Simulation summary

Crystal; System; Method; Remark; Result
gaseous Ni(CO)2(thf)⁺; doublet, cation of: dicarbonyl(tetrahydrofuran)nickel; ωB97X-D3(BJ); -; "Hirshfeld charge on Ni 0.23 e; q_Hirshfeld per CO ligand 0.20 e; Hirshfeld charge on the tetrahydrofuran ligand 0.38 e; Hirshfeld spin on Ni 0.91; Hirshfeld spin population on each CO ligand 0.02; Hirshfeld spin population on the tetrahydrofuran ligand 0.05"
gaseous Ni(OMe); name: methoxonickel; ωB97X-D3(BJ); -; "Hirshfeld charge on Ni 0.30 e; q_Hirshfeld(OMe) -0.30 e; Hirshfeld spin on Ni 0.89; integrated spin density on the MeO moiety (Hirshfeld partitioning) 0.11"
gaseous NiOF⁻; triplet, anion of: fluorooxonickel; ωB97X-D3(BJ); -; "Hirshfeld charge on Ni 0.00 e; Hirshfeld charge on O -0.57 e; Hirshfeld charge on F -0.43 e; Hirshfeld spin on Ni 1.33; Hirshfeld spin on O 0.60; Hirshfeld spin on F 0.07"
gaseous Ni(CO)3(py)⁺; doublet, cation of: tricarbonyl(pyridine)nickel; ωB97X-D3(BJ); -; "Hirshfeld charge on Ni 0.13 e; minimum Hirshfeld fragment charge of one carbonyl ligand 0.16 e; most positive carbonyl ligand charge (Hirshfeld) 0.18 e; Hirshfeld charge on the pyridine ligand 0.35 e; Hirshfeld spin on Ni 0.92; lowest Hirshfeld spin population among the carbonyl ligands 0.01"
gaseous Ni(CO)3(thf)⁻; doublet, in loosely held pieces, anion of: tricarbonyl(tetrahydrofuran)nickel; ωB97X-D3(BJ); -; "Hirshfeld charge on Ni -0.18 e; Hirshfeld spin on Ni 0.09"
gaseous NiCp(allyl)⁺; doublet, rearranged, cation of: (allyl)(cyclopentadienyl)nickel; ωB97X-D3(BJ); -; "Hirshfeld charge on Ni 0.31 e; Hirshfeld spin on Ni 0.94"
gaseous Ni(allyl); name: (allyl)nickel; ωB97X-D3(BJ); -; "Hirshfeld charge on Ni 0.25 e; Hirshfeld charge of the allyl group -0.25 e; Hirshfeld spin on Ni 0.84; Hirshfeld spin population on the allyl ligand 0.15"
gaseous Ni(O2CH)⁻; triplet, anion of: (formato)nickel; ωB97X-D3(BJ); a ground state's spin is unsure; "Hirshfeld charge on Ni -0.40 e; Hirshfeld charge on the formato ligand -0.60 e; Hirshfeld spin on Ni 1.91; Hirshfeld spin population on the formato ligand 0.09"
gaseous NiI(NH2)⁻; doublet, anion of: amidoiodonickel; ωB97X-D3(BJ); -; "Hirshfeld charge on Ni -0.13 e; Hirshfeld charge on I -0.49 e; sum of Hirshfeld atomic charges in the amido ligand -0.37 e; Hirshfeld spin on Ni 0.91; Hirshfeld spin on I 0.02; Hirshfeld spin density on the amido ligand 0.06"
gaseous Ni(CO)3(OH2)⁻; doublet, in loosely held pieces, anion of: aquatricarbonylnickel; ωB97X-D3(BJ); -; "Hirshfeld charge on Ni -0.20 e; Hirshfeld spin on Ni 0.10"
gaseous NiCl2(AsH3)⁺; doublet, cation of: (arsine)dichloronickel; ωB97X-D3(BJ); -; "Hirshfeld charge on Ni 0.35 e; minimum Hirshfeld charge on a single Cl atom -0.05 e; most positive Hirshfeld charge on a single Cl atom -0.04 e; Hirshfeld charge on the arsine ligand 0.73 e; Hirshfeld spin on Ni 0.97; lowest Hirshfeld atomic spin density among the Cl atoms 0.05"
gaseous NiCl2(PH3)⁻; doublet, anion of: dichloro(phosphine)nickel; ωB97X-D3(BJ); -; "Hirshfeld charge on Ni -0.08 e; Hirshfeld charge q(Cl) per atom -0.49 e; Hirshfeld charge on PH3 0.07 e; Hirshfeld spin on Ni 0.91; integrated spin density on each Cl atom (Hirshfeld partitioning) 0.03; integrated Hirshfeld spin density on the phosphine ligand 0.02"
gaseous NiBr2⁺; doublet, rearranged, cation of: nickel dibromide; ωB97X-D3(BJ); a ground state's spin is unsure; "Hirshfeld charge on Ni 0.67 e; Hirshfeld charge q(Br) per atom 0.16 e; Hirshfeld spin on Ni 1.52; integrated spin density on each Br atom (Hirshfeld partitioning) -0.26"
gaseous Ni(PF3)4⁺; doublet, cation of: tetrakis(trifluorophosphine)nickel; ωB97X-D3(BJ); -; "Hirshfeld charge on Ni -0.06 e; Hirshfeld charge on each trifluorophosphine ligand 0.27 e; Hirshfeld spin on Ni 0.89; lowest Hirshfeld spin population on one trifluorophosphine ligand 0.02; highest Hirshfeld spin population on one trifluorophosphine ligand 0.06"
gaseous NiCl2(thf)⁺; doublet, in loosely held pieces, cation of: dichloro(tetrahydrofuran)nickel; ωB97X-D3(BJ); DFT may falsely share the charge between the ion's pieces; "Hirshfeld charge on Ni 0.20 e; minimum Hirshfeld charge on a single Cl atom -0.20 e; most positive Hirshfeld charge on a single Cl atom 0.12 e; Hirshfeld spin on Ni 1.00; integrated spin density on each Cl atom (Hirshfeld partitioning) 0.00"
gaseous NiF; name: nickel monofluoride; ωB97X-D3(BJ); -; "Hirshfeld charge on Ni 0.40 e; Hirshfeld charge on F -0.40 e; Hirshfeld spin on Ni 0.99; Hirshfeld spin on F 0.01"
gaseous NiH(acac); name: (acetylacetonato)hydridonickel; ωB97X-D3(BJ); -; "Hirshfeld charge on Ni 0.32 e; Hirshfeld (stockholder) charge of the terminal H directly attached to the central Ni -0.15 e; q_Hirshfeld(acac) -0.17 e; Hirshfeld spin on Ni 1.73; Hirshfeld atomic spin population of the lone hydrogen atom on the central nickel 0.11; Hirshfeld spin population on the acetylacetonato ligand 0.17"
gaseous NiH2⁺; doublet, rearranged, cation of: nickel dihydride; ωB97X-D3(BJ); -; "Hirshfeld charge on Ni 0.78 e; Hirshfeld charge q(H) per atom 0.11 e; Hirshfeld spin on Ni 0.98; integrated spin density on each H atom (Hirshfeld partitioning) 0.01"
gaseous Ni(OAc)2⁻; doublet, anion of: bis(acetato)nickel; ωB97X-D3(BJ); -; "Hirshfeld charge on Ni 0.06 e; Hirshfeld charge on each acetato ligand -0.53 e; Hirshfeld spin on Ni 0.93; Hirshfeld spin population on each acetato ligand 0.04"
gaseous NiF(dmap); name: (1-dimethylamino-2-propoxo)fluoronickel; ωB97X-D3(BJ); -; "Hirshfeld charge on Ni 0.40 e; Hirshfeld charge on F -0.38 e; Hirshfeld charge on the 1-dimethylamino-2-propoxo ligand -0.02 e; Hirshfeld spin on Ni 1.65; Hirshfeld spin on F 0.09; Hirshfeld spin population on the 1-dimethylamino-2-propoxo ligand 0.27"
gaseous NiH2; name: nickel dihydride; ωB97X-D3(BJ); a ground state's spin is unsure; "Hirshfeld charge on Ni 0.28 e; Hirshfeld charge q(H) per atom -0.14 e; Hirshfeld spin on Ni 1.77; integrated spin density on each H atom (Hirshfeld partitioning) 0.12"
gaseous Ni(CO)(PF3)⁻; doublet, anion of: carbonyl(trifluorophosphine)nickel; ωB97X-D3(BJ); -; "Hirshfeld charge on Ni -0.34 e; Hirshfeld charge on the CO ligand -0.32 e; PF3 Hirshfeld charge -0.35 e; Hirshfeld spin on Ni 0.19; Hirshfeld spin on the bound CO 0.45; Hirshfeld spin population on the trifluorophosphine ligand 0.36"
gaseous Ni(CO)(CNMe); name: carbonyl(methyl isocyanide)nickel; ωB97X-D3(BJ); -; "Hirshfeld charge on Ni -0.11 e; Hirshfeld charge on the CO ligand -0.07 e; Hirshfeld charge on the methyl isocyanide ligand 0.18 e"
gaseous NiCp⁺; triplet, cation of: (cyclopentadienyl)nickel; ωB97X-D3(BJ); -; "Hirshfeld charge on Ni 0.63 e; q_Hirshfeld(Cp) 0.37 e; Hirshfeld spin on Ni 1.38; integrated spin density on the cyclopentadienyl moiety (Hirshfeld partitioning) 0.62"